First-principles data

crystal, space group, case, method, remark, result, experimental value
Ni4CuIn5, P4/m, -, DFT-r2SCAN, -, calculated density 9.393 g/cm^3; mean distance to the closest neighbouring atom 2.686 Å; unit-cell edge length a 7.004 Å; c-axis lattice parameter 3.144 Å; average distance from the In site to its first coordination shell 2.876 Å, -
MgAl2O4, I4/mmm, -, DFT-r2SCAN, -, calculated density 3.448 g/cm^3; mean distance to the closest neighbouring atom 1.752 Å; unit-cell edge length a 3.701 Å; c-axis lattice parameter 10.01 Å; average distance from the Al site to its first coordination shell 1.678 Å, "MgAl2O4 (spinel, Fd-3m): density 3.58 g/cm³"
GaB2N2P, P3m1, -, DFT-r2SCAN, -, "calculated density 4.256 g/cm^3; mean distance to the closest neighbouring atom 1.653 Å; unit-cell edge length a 3.018 Å; c-axis lattice parameter 7.437 Å; ⟨dNN⟩ (Ga site, 3-fold coordination) 1.905 Å", -
In2Al3BN6, P3m1, -, DFT-PBE, -, "calculated density 4.832 g/cm^3; mean distance to the closest neighbouring atom 1.874 Å; unit-cell edge length a 3.193 Å; c-axis lattice parameter 15.78 Å; ⟨dNN⟩ (In site, 4-fold coordination) 2.100 Å", -
SiSn, R-3m, -, DFT-PBE, -, "calculated density 4.391 g/cm^3; mean distance to the closest neighbouring atom 2.573 Å; unit-cell edge length a 4.232 Å; c-axis lattice parameter 21.48 Å; ⟨dNN⟩ (Sn site, 4-fold coordination) 2.722 Å", -
TiSiCSn, Pmn2_1, -, DFT-PBEsol, -, calculated density 5.655 g/cm^3; mean distance to the closest neighbouring atom 2.177 Å; unit-cell edge length a 3.159 Å; lattice parameter b 9.096 Å; c-axis lattice parameter 4.224 Å; average distance from the Ti site to its first coordination shell 2.763 Å, -
TaV2MoS6, R3, -, DFT-PBE, not the ground state, "calculated density 5.571 g/cm^3; mean distance to the closest neighbouring atom 2.393 Å; unit-cell edge length a 5.846 Å; c-axis lattice parameter 17.26 Å; ⟨dNN⟩ (S site, 4-fold coordination) 2.427 Å", -
Sr2SbNbO6, Pmm2, -, DFT-PBE, -, "calculated density 4.780 g/cm^3; mean distance to the closest neighbouring atom 2.074 Å; unit-cell edge length a 4.038 Å; lattice parameter b 8.026 Å; c-axis lattice parameter 5.208 Å; ⟨dNN⟩ (Sb site, 5-fold coordination) 2.235 Å", -
CaGe2, P6/mmm, -, DFT-PBEsol, -, calculated density 4.505 g/cm^3; mean distance to the closest neighbouring atom 2.771 Å; unit-cell edge length a 4.376 Å; c-axis lattice parameter 4.120 Å; minimum nearest-neighbour distance for Ca 3.260 Å, -
HfMg, P-6m2, -, DFT-PBE, -, "calculated density 7.657 g/cm^3; mean distance to the closest neighbouring atom 3.049 Å; unit-cell edge length a 3.049 Å; c-axis lattice parameter 5.462 Å; ⟨dNN⟩ (Mg site, 12-fold coordination) 3.149 Å", -
Ag3CuCo2Sn2, P-4m2, -, DFT-PBEsol, -, "calculated density 10.09 g/cm^3; mean distance to the closest neighbouring atom 2.685 Å; unit-cell edge length a 4.317 Å; c-axis lattice parameter 6.559 Å; ⟨dNN⟩ (Co site, 12-fold coordination) 2.825 Å", -
Ga4AlSb5, I-4m2, -, DFT-PBE, -, "calculated density 5.046 g/cm^3; mean distance to the closest neighbouring atom 2.693 Å; unit-cell edge length a 4.408 Å; c-axis lattice parameter 30.98 Å; ⟨dNN⟩ (Sb site, 4-fold coordination) 2.694 Å", -
LiAg7, Fm-3m, +1.6% uniaxial strain along [110], DFT (LDA), -, calculated density 9.984 g/cm^3; mean distance to the closest neighbouring atom 2.810 Å; shortest Ag nearest-neighbour distance 2.810 Å; maximum distance from Ag to its first-shell neighbors 2.859 Å; strain averaged over the two transverse directions -0.536 %, -
VZr2S2Se4, C2/m, -, PBE+D3(BJ), -, "calculated density 5.239 g/cm^3; mean distance to the closest neighbouring atom 2.515 Å; unit-cell edge length a 18.52 Å; lattice parameter b 3.569 Å; c-axis lattice parameter 5.881 Å; ∠(a, c) of the conventional cell 90.09 degrees", -
GeTiO4, F-43m, -, DFT-PBEsol, -, "calculated density 2.256 g/cm^3; mean distance to the closest neighbouring atom 1.748 Å; unit-cell edge length a 8.160 Å; ⟨dNN⟩ (Ti site, 4-fold coordination) 1.795 Å", -
Pb2FeNbO6, Amm2, -, DFT-PBE, -, "calculated density 8.183 g/cm^3; mean distance to the closest neighbouring atom 2.040 Å; unit-cell edge length a 8.214 Å; lattice parameter b 5.664 Å; c-axis lattice parameter 5.750 Å; ⟨dNN⟩ (Pb site, 12-fold coordination) 2.886 Å", "PbNb0.5Fe0.5O3 (alloy, rhombohedral perovskite, R3m): density 8.47 g/cm³ (ceramic, 298 K, X-ray density, X-ray diffraction)"
VSTe, P3m1, -, rVV10, -, calculated density 5.247 g/cm^3; mean distance to the closest neighbouring atom 2.533 Å; unit-cell edge length a 3.503 Å; c-axis lattice parameter 25.08 Å; average distance from the V site to its first coordination shell 2.499 Å, -
CoPtAl, P3m1, -, DFT-PBEsol, -, "calculated density 11.92 g/cm^3; mean distance to the closest neighbouring atom 2.474 Å; unit-cell edge length a 2.738 Å; c-axis lattice parameter 6.031 Å; ⟨dNN⟩ (Al site, 12-fold coordination) 2.622 Å", -
L12 Fe3Pt, Pm-3m, -, DFT-PBE, -, "calculated density 11.55 g/cm^3; mean distance to the closest neighbouring atom 2.642 Å; unit-cell edge length a 3.736 Å; ⟨dNN⟩ (Pt site, 12-fold coordination) 2.642 Å", a = 3.72 Å
NaGaTe2, I-42d, -, DFT-r2SCAN, -, "calculated density 4.270 g/cm^3; mean distance to the closest neighbouring atom 2.747 Å; unit-cell edge length a 7.147 Å; c-axis lattice parameter 10.60 Å; ⟨dNN⟩ (Na site, 4-fold coordination) 3.114 Å", -
ordered Ge2.5Sn0.5N4, Pm, -, DFT-PBEsol, -, "calculated density 5.366 g/cm^3; mean distance to the closest neighbouring atom 1.859 Å; unit-cell edge length a 8.129 Å; lattice parameter b 3.148 Å; c-axis lattice parameter 8.224 Å; ∠(a, c) of the conventional cell 119.1 degrees", -
ZrGeN2, P4/mmm, -, DFT-PBEsol, -, "calculated density 6.734 g/cm^3; mean distance to the closest neighbouring atom 2.266 Å; unit-cell edge length a 3.205 Å; c-axis lattice parameter 4.606 Å; ⟨dNN⟩ (Ge site, 6-fold coordination) 2.278 Å", -
PdPtOTe, Pmm2, -, DFT-PBEsol, -, "calculated density 9.970 g/cm^3; mean distance to the closest neighbouring atom 2.246 Å; unit-cell edge length a 3.457 Å; lattice parameter b 3.519 Å; c-axis lattice parameter 6.094 Å; ⟨dNN⟩ (O site, 4-fold coordination) 2.172 Å", -
ordered In0.5Ga0.25Al0.25P, R3m, -, DFT-PBEsol, -, "calculated density 4.104 g/cm^3; mean distance to the closest neighbouring atom 2.418 Å; unit-cell edge length a 4.005 Å; c-axis lattice parameter 39.34 Å; ⟨dNN⟩ (P site, 4-fold coordination) 2.456 Å", -